First-principles data

Within SCAN+rVV10, MgCdTe2 [I-42d] is found to have a me* of 0.15 mₑ.